Computed values

Hf$_{5}$Ge$_{4}$ (#14)
functional: r²SCAN
formation enthalpy: -0.76 eV per atom

Sc2SiS (I41/amd)
functional: r²SCAN
net magnetization: 0.00 μB per atom

ScTiO (#129)
functional: GGA-PBEsol
formation enthalpy: -2.04 eV per atom

Sb$_{4}$S$_{3}$ (#62)
functional: r2SCAN+D4
maximum phonon frequency ω$_{max}$ at the Gamma point (no NAC): 345 cm^-1
relative contribution of the strongest band to the total infrared intensity: 22 %
I$_{IR}$ of the most intense line: 230 km/mol per formula unit
total IR intensity per unit volume: 4.75 km/mol per Å³

K2BaO2 (P-3m1), start: r²SCAN
functional: G0W0 from r2SCAN
smallest direct quasiparticle gap from G0W0 on top of r2SCAN: 4.58 eV
difference between the direct and fundamental band gaps (G0W0 from r2SCAN): 0.35 eV

LiSc3Cu8 (R3m)
functional: r²SCAN
volume: 14.3 Å³/atom

Pd$_{3}$Pt$_{2}$ (#139), wavelength: 633, thickness: 10
functional: PBEsol, from the optical spectrum
Drude plasma energy ħω_p: 6.94 eV

Mn$_{3}$GaC (#221)
functional: r²SCAN
rigidity modulus: 70 GPa
E-modulus: 174 GPa